First-principles data

Formula  Functional  Remark  d(ad–H), shortest, most stable site [Å]  Elevation above the unadsorbed surface's outermost atom at the energetically lowest site [Å]  Bader charge q in the most favorable site [e]  Magnitude of the adatom's Hirshfeld magnetic moment (spin only) at the lowest-energy site [μ_B]
a single Ge adatom on Si(111), with one H on each top Si atom  r2SCAN+rVV10  it has partly or wholly broken a bond of the surface  1.59  0.64  0.43  0.00